Simulation summary

Formula	Case	Theory	Remark	Result
transition state for diffusion of N into the Al-terminated θ-CuAl2(001) surface	the most weakly bound atom of an adsorbed layer of 5.5 N atoms/nm² (4 per cell), with the others left on the surface, between its most stable site up to 2.15 Å deep and that 2.15 to 4.3 Å deep	rev-vdW-DF2	-	lower of the two N vibrational frequencies perpendicular to the path (host atoms fixed) 492 1/cm; higher frequency of the two N modes orthogonal to the reaction coordinate in a rigid host 700 1/cm
an extra N atom in amorphous TaN	in one cell, at the most stable site, with nearby atoms Ta 2.05, Ta 2.07, Ta 2.16, Ta 2.22, Ta 2.34 Å away	r2SCAN meta-GGA	a most stable site has a host atom moved to another place, and a lower one may have been missed; a learned potential made the glass	N vibrational frequency (frozen host, lowest of three modes) 495 1/cm; rigid-host ν_vib(N) for the middle of the three modes 540 1/cm; N vib. freq. (highest of 3, fixed host) 603 1/cm
an extra N atom in amorphous WSi2	in one cell, at the highest saddle of the easiest endless path, with nearby atoms Si 1.79, Si 1.85, Si 1.99, W 2.35 Å away	r2SCAN meta-GGA	a learned potential made the glass; no mode is imaginary here, as the unstable one also moves the host	N vibrational frequency (frozen host, lowest of three modes) 248 1/cm; rigid-host ν_vib(N) for the middle of the three modes 478 1/cm; N vib. freq. (highest of 3, fixed host) 602 1/cm
subsurface interstitial N under the Al/Ni-terminated NiAl(110) surface	1.4 N atoms/nm², most stable site 2.15 to 4.3 Å deep	rev-vdW-DF2	-	N vibrational frequency (lowest of three modes, frozen lattice) 392 1/cm; middle of three vibrational eigenfrequencies with only the N atom free to move 425 1/cm; frozen-host frequency of the hardest of the three vibrational modes of the nitrogen atom 703 1/cm
one additional N atom incorporated in an amorphous Ta36Si14N50 matrix	in one cell, at the most stable site, with nearby atoms Si 1.76, Ta 2.03, Ta 2.10, Ta 2.25 Å away	r2SCAN meta-GGA	a learned potential made the glass	N vibrational frequency (frozen host, lowest of three modes) 402 1/cm; rigid-host ν_vib(N) for the middle of the three modes 577 1/cm; N vib. freq. (highest of 3, fixed host) 736 1/cm
Cu(111) with subsurface interstitial N	N coverage of 2.0 atoms/nm², most favorable site 2.15 to 4.3 Å beneath the surface	rev-vdW-DF2	-	N vibrational frequency (lowest of three modes, frozen lattice) 490 1/cm; middle of three vibrational eigenfrequencies with only the N atom free to move 499 1/cm; frozen-host frequency of the hardest of the three vibrational modes of the nitrogen atom 520 1/cm
W(110) with subsurface interstitial N	nitrogen overlayer of 5.3 atoms/nm² (3 per cell), most loosely bound atom at its most stable interstitial site 2.15–4.3 Å deep, others left adsorbed	rev-vdW-DF2	-	N vibrational frequency (lowest of three modes, frozen lattice) 410 1/cm; middle of three vibrational eigenfrequencies with only the N atom free to move 420 1/cm; frozen-host frequency of the hardest of the three vibrational modes of the nitrogen atom 860 1/cm
interstitial N in the subsurface of Si-terminated IrSi(011)	axes b < a < c, 1.3 N atoms/nm², most stable site up to 2.15 Å deep	rev-vdW-DF2	-	N vibrational frequency (lowest of three modes, frozen lattice) 502 1/cm; middle of three vibrational eigenfrequencies with only the N atom free to move 602 1/cm; frozen-host frequency of the hardest of the three vibrational modes of the nitrogen atom 758 1/cm
Si-terminated C54-TiSi2(111) with subsurface interstitial N	axes a < b < c, 1.5 N atoms/nm², most stable site 2.15 to 4.3 Å deep	rev-vdW-DF2	the clean surface is partly reconstructed	N vibrational frequency (lowest of three modes, frozen lattice) 337 1/cm; middle of three vibrational eigenfrequencies with only the N atom free to move 505 1/cm; frozen-host frequency of the hardest of the three vibrational modes of the nitrogen atom 652 1/cm
one additional N atom incorporated in an amorphous TiSi matrix	in one cell, at the highest saddle of the easiest endless path, with nearby atoms Si 1.81, Si 1.89, Ti 2.03, Ti 2.07, Ti 2.24 Å away	r2SCAN meta-GGA	a learned potential made the glass; no mode is imaginary here, as the unstable one also moves the host	N vibrational frequency (frozen host, lowest of three modes) 209 1/cm; rigid-host ν_vib(N) for the middle of the three modes 434 1/cm; N vib. freq. (highest of 3, fixed host) 604 1/cm
atomic N on the Si-terminated ZrSi2(021) surface	axes c < a < b, 1.6 N atoms/nm², most stable site	rev-vdW-DF2	-	N vibrational frequency (lowest of three modes, frozen lattice) 318 1/cm; middle of three vibrational eigenfrequencies with only the N atom free to move 359 1/cm; frozen-host frequency of the hardest of the three vibrational modes of the nitrogen atom 728 1/cm
transition-state structure for N diffusing into the Ru(0001) slab	most weakly bound N adatom at a coverage of 10.5 atoms/nm² (6 per cell), the rest remaining adsorbed, between its most stable surface site and its most stable subsurface site within 2.15 Å of the surface	rev-vdW-DF2	-	lower of the two N vibrational frequencies perpendicular to the path (host atoms fixed) 602 1/cm; higher frequency of the two N modes orthogonal to the reaction coordinate in a rigid host 785 1/cm
Ir(111) with subsurface interstitial N	N coverage of 1.7 atoms/nm², most favorable site at most 2.15 Å beneath the surface	rev-vdW-DF2	-	N vibrational frequency (lowest of three modes, frozen lattice) 630 1/cm; middle of three vibrational eigenfrequencies with only the N atom free to move 640 1/cm; frozen-host frequency of the hardest of the three vibrational modes of the nitrogen atom 654 1/cm
subsurface interstitial N under the Rh(111) surface	the most weakly bound atom of an adsorbed layer of 10.6 N atoms/nm² (6 per cell), with the others left on the surface, most stable site up to 2.15 Å deep	rev-vdW-DF2	-	N vibrational frequency (lowest of three modes, frozen lattice) 562 1/cm; middle of three vibrational eigenfrequencies with only the N atom free to move 578 1/cm; frozen-host frequency of the hardest of the three vibrational modes of the nitrogen atom 666 1/cm
transition-state structure for N diffusing into the Mo(110) slab	N coverage 1.8 atoms/nm², between the most stable subsurface sites at depths of up to 2.15 Å and 2.15–4.3 Å	rev-vdW-DF2	-	lower of the two N vibrational frequencies perpendicular to the path (host atoms fixed) 594 1/cm; higher frequency of the two N modes orthogonal to the reaction coordinate in a rigid host 695 1/cm
the transition state for diffusion of N into the Ni/Si-terminated NiSi(111) surface	axes b < a < c, the most weakly bound atom of an adsorbed layer of 10.4 N atoms/nm² (8 per cell), with the others left on the surface, between its most stable site up to 2.15 Å deep and that 2.15 to 4.3 Å deep	rev-vdW-DF2	a whole plane shifted sideways, so it may depend on the slab's size	lower of the two N vibrational frequencies perpendicular to the path (host atoms fixed) 497 1/cm; higher frequency of the two N modes orthogonal to the reaction coordinate in a rigid host 616 1/cm
atomic N on the ferromagnetic Co(0001) surface	2.1 N atoms/nm², most stable site	rev-vdW-DF2	-	N vibrational frequency (lowest of three modes, frozen lattice) 485 1/cm; middle of three vibrational eigenfrequencies with only the N atom free to move 488 1/cm; frozen-host frequency of the hardest of the three vibrational modes of the nitrogen atom 553 1/cm
the transition state for diffusion of N into the Si-terminated TaSi2(10-12) surface	1.0 N atoms/nm², between its most stable site up to 2.15 Å deep and that 2.15 to 4.3 Å deep	rev-vdW-DF2	rough, as the saddle is mainly a motion of other atoms; the saddle leads to a state with a displaced host atom	lower of the two N vibrational frequencies perpendicular to the path (host atoms fixed) 324 1/cm; higher frequency of the two N modes orthogonal to the reaction coordinate in a rigid host 611 1/cm